First-principles data

With r2SCAN+rVV10, we obtain for a cubic Ir(111)/hexagonal NbSe₂(0001) junction a work of separation W_sep of 1.49 J m⁻², a shortest interatomic distance across the interface of 2.48 angstrom and a work function difference (Ir minus NbSe₂) of -0.147 eV.
Calculations on PtTeS on PtSe2 with r2SCAN+rVV10 with HSE06 band edges yield a conduction band offset of PtTeS with respect to PtSe₂ of -0.960 eV.
Calculations on I41/amd Mg2NF(001) on Fd-3m Si(100) with r2SCAN+rVV10 with HSE06 band edges yield a valence band offset of Mg₂NF with respect to Si of -1.86 eV and a conduction band offset of Mg₂NF with respect to Si of 0.699 eV.
Calculations on NiAl(110) on Al2O3(01−12) (corundum structure) with r2SCAN+rVV10 with HSE06 band edges yield a barrier height ΦBn of 3.94 eV.
Calculations on a cubic ZnS(100)/tetragonal SnO(001) junction with r2SCAN+rVV10 yield a work of separation W_sep of 0.556 J m⁻², a shortest interatomic distance across the interface of 2.87 angstrom and an interfacial dipole shift of 1.03 eV.
Calculations on a hexagonal MoTe₂(0001)/cubic Rb₂PbCl₆(111) heterostructure with r2SCAN+rVV10 with HSE06 band edges yield a valence band offset of MoTe₂ with respect to Rb₂PbCl₆ of 1.80 eV and a conduction band offset of MoTe₂ with respect to Rb₂PbCl₆ of 0.732 eV.
Calculations on a face-centered cubic Pt(110)/cubic ZrOS(110) junction with r2SCAN+rVV10 (remark: this method failed a lab check: work of separation) yield a work of separation W_sep of 2.04 J m⁻².
With r2SCAN, we obtain for Ge(111) contacted by PdSi a γ_int of 0.615 J m⁻².
Calculations on Lu(SeO₃)F in P2₁/m, no. 11 with r2SCAN+rVV10 yield a theoretical density of 5.65 g cm⁻³, an energy relative to the most stable decomposition products of 23 meV atom⁻¹ and a cohesive energy per atom of 5.36 eV per atom.
Calculations on P-62m TaN(10-11) on Pnma PdGe(011) with r2SCAN+rVV10 yield a work of separation W_sep of 2.24 J m⁻², a shortest interatomic distance across the interface of 1.92 angstrom and a work function difference (TaN minus PdGe) of -0.538 eV.
With r2SCAN, we obtain for Ir₂HfSi in Pnma, no. 62 a V/N of 15.4 Å³/atom.
With r2SCAN+rVV10, we obtain for a cubic AgBr(100)/cubic NaCl(100) junction a work of separation W_sep of 0.501 J m⁻², a shortest interatomic distance across the interface of 2.86 angstrom and an interfacial dipole shift of 0.877 eV.
Calculations on a cubic PbSe(110)/rhombohedral perovskite PrAlO₃(101̄4) heterostructure with r2SCAN+rVV10 with HSE06 band edges (remark: 4f levels left out) yield a valence band offset of PbSe with respect to PrAlO₃ of 2.81 eV and a conduction band offset of PbSe with respect to PrAlO₃ of -2.32 eV.
With HSE06 + SOC, we obtain for MgSe0.6875Te0.3125/CdS0.625Te0.375 on ZnTe(110) a conduction band offset of CdS₀.₆₂₅Te₀.₃₇₅ with respect to MgSe₀.₆₈₇₅Te₀.₃₁₂₅ of -1.06 eV, a valence band offset of MgSe₀.₆₈₇₅Te₀.₃₁₂₅ with respect to CdS₀.₆₂₅Te₀.₃₇₅ of -0.505 eV, a calculated bandgap of MgSe₀.₆₈₇₅Te₀.₃₁₂₅ of 2.85 eV and a calculated bandgap of CdS₀.₆₂₅Te₀.₃₇₅ of 1.29 eV.
With r2SCAN+rVV10 with HSE06 band edges, we obtain for a cubic ZnS(110)/tetragonal Cu₂HgGeS₄(001) heterostructure, coincidence cell 2 a valence band offset of ZnS with respect to Cu₂HgGeS₄ of -1.70 eV and a conduction band offset of ZnS with respect to Cu₂HgGeS₄ of 0.624 eV.
With r2SCAN, we obtain for Ta₃Zr on top of a-HfO₂ (remark: a learned potential made the glass; this method failed a lab check: effective work function on HfO₂) an effective workfunction Φ_eff of 3.55 eV.
Calculations on a tetragonal CuAl₂(101)/tetragonal AgInS₂(101) junction with r2SCAN+rVV10 yield a shortest interatomic distance across the interface of 2.25 angstrom and an interfacial dipole shift of 0.0264 eV.
With r2SCAN+rVV10, we obtain for C2/m TaSb2(001) on F-43m GaN(110) a shortest interatomic distance across the interface of 1.99 angstrom and an interfacial dipole shift of -0.455 eV.
Calculations on the junction between β-Al₁.₂₅In₀.₂₅Ga₀.₅O₃ and β-(AlₓGa₁₋ₓ)₂O₃ (x = 0.625), strained to β-Al₀.₇₅In₀.₂₅GaO₃ (010) with a dielectric-dependent hybrid + SOC (remark: this method failed a lab check: barrier for holes) yield a valence band offset of β-Al₁.₂₅In₀.₂₅Ga₀.₅O₃ with respect to β-Al₁.₂₅Ga₀.₇₅O₃ of -0.0670 eV.
With r2SCAN+rVV10, we obtain for a cubic Ge(110)/orthorhombic LaGaO₃(100) junction a work of separation W_sep of 1.42 J m⁻², a shortest interatomic distance across the interface of 1.95 angstrom and an interfacial dipole shift of 1.92 eV.
Calculations on the interface between Co(0001) and ZrSiO₄(101) with r2SCAN+rVV10 (remark: this method failed a lab check: a work of adhesion's change between two substrates) yield a work of separation W_sep of 1.34 J m⁻², a metal–substrate work of adhesion Wa (not exceeding 2σ_metal) of 1.34 J m⁻² and a contact angle (CA) of 118 °.
With r2SCAN+rVV10, we obtain for a body-centered cubic V(100)/orthorhombic HfSi₂(010) junction, coincidence cell 3 a work of separation W_sep of 4.64 J m⁻², a shortest interatomic distance across the interface of 2.40 angstrom and a work function difference (V minus HfSi₂) of -1.28 eV.
With r2SCAN+rVV10 with HSE06 band edges, we obtain for a monoclinic HfO₂(101̄)/orthorhombic SrGd₂O₄(001) heterostructure (remark: 4f levels left out) a valence band offset of HfO₂ with respect to SrGd₂O₄ of -0.00300 eV and a conduction band offset of HfO₂ with respect to SrGd₂O₄ of 0.574 eV.
Calculations on a NaCl-type LiI(100)/tetragonal Ba₂SnO₄(001) junction with r2SCAN+rVV10 yield a work of separation W_sep of 0.670 J m⁻², a shortest interatomic distance across the interface of 1.97 angstrom and an interfacial dipole shift of 3.54 eV.
With r2SCAN+rVV10 with HSE06 band edges, we obtain for a bilayer with MoSeS on top of SnS₂ a conduction band offset of MoSeS with respect to SnS₂ of 0.556 eV.
With r2SCAN+rVV10 with HSE06 band edges, we obtain for tetragonal AlGaAs₂(100) [zincblende (110)] with a NiAs-type RhTe(101̄0) overlayer (remark: this method failed a lab check: a barrier's change between two metals on one substrate) a barrier height ΦBn of 0.917 eV and a barrier height ΦBp of 0.833 eV.
With r2SCAN+rVV10, we obtain for a cubic NiAl(110)/tetragonal AgAlS₂(103) junction, coincidence cell 2 (remark: this method failed a lab check: work of separation) a work of separation W_sep of 1.30 J m⁻².
Calculations on an orthorhombic YSi(010)/half-Heusler TaRuSb(110) junction with r2SCAN+rVV10 yield a shortest interatomic distance across the interface of 2.67 angstrom and an interfacial dipole shift of -1.81 eV.
Calculations on the junction between Si and Si₁₋ₓGeₓ (x = 0.21875), strained to Si (001) with HSE06 + SOC yield a conduction band offset of Si₀.₇₈₁₂₅Ge₀.₂₁₈₇₅ with respect to Si of 0.0639 eV, a valence band offset of Si with respect to Si₀.₇₈₁₂₅Ge₀.₂₁₈₇₅ of -0.231 eV, a calculated bandgap of Si of 1.12 eV and a calculated bandgap of Si₀.₇₈₁₂₅Ge₀.₂₁₈₇₅ of 0.956 eV.
With r2SCAN+rVV10 with HSE06 band edges, we obtain for cubic CaS(100) with a B1 HoAs(100) overlayer (remark: this method failed a lab check: a barrier's change between two metals on one substrate; 4f levels left out) a barrier height ΦBn of 1.03 eV and a barrier height ΦBp of 2.36 eV.
With r2SCAN+rVV10, we obtain for BaCdAsF in P4/nmm a bulk elastic modulus of 53 GPa.
Calculations on a rhombohedral CuGaO₂(112̄0)/orthorhombic SiS₂(110) junction with r2SCAN+rVV10 yield a work of separation W_sep of 0.371 J m⁻², a shortest interatomic distance across the interface of 2.54 angstrom and an interfacial dipole shift of 0.683 eV.